tetragonal ordered Hf₀.₇₅Zr₀.₂₅O₂ (I-42m, No. 121), neutral hafnium-on-zirconium antisite, 48-atom cell, chemical potentials of the pure elements / MACE-MPA-0+D3(BJ) (machine-learned potential) / formation energy: -0.6 eV
SnGa4Se7 (Pc), neutral Sn-on-Se antisite (site 6 of 7), 24-atom cell, from the pure elements / DFT (LDA) (remark: doubtful: it includes the strain energy of another functional's geometry) / formation energy: 1.9 eV
Sn3Si5 (P1), neutral Si-on-Sn antisite (next to 2 Si and 2 Sn), 32-atom cell, Si-rich / DFT-PBEsol / formation energy: 0.1 eV
orthorhombic CrTaO₄ (Cmmm, No. 65), neutral missing oxygen atom (next to 2 Cr and 1 Ta), 24-atom cell, chemical potentials of the pure elements / DFT-PBE (remark: doubtful: it includes the strain energy of another functional's geometry) / formation energy: 5.0 eV
orthorhombic Ga₂AlAs₃ (Imm2, No. 44), neutral missing gallium atom, 30-atom cell, chemical potentials of the pure elements / DFT-PBE / formation energy: 3.5 eV
rhombohedral Li₂ZrTeO₆ (R3, No. 146), neutral missing lithium atom (site 1 of 2), 40-atom cell, chemical potentials of the pure elements / DFT-PBE / formation energy: 4.9 eV
monoclinic Mg₄HfTiO₈ (C2/m, No. 12), neutral missing oxygen atom (next to 1 Hf and 3 Mg), 28-atom cell, chemical potentials of the pure elements / SevenNet-l3i5 (machine-learned potential) / formation energy: 7.1 eV
monoclinic W₂Mo₂Se₇Te (Pm, No. 6), neutral selenium-on-tungsten antisite (next to 5 Se and 1 Te), 24-atom cell, chemical potentials of the pure elements / PET-OMat-S (machine-learned potential) (remark: doubtful: it includes the strain energy of another functional's geometry) / formation energy: 4.2 eV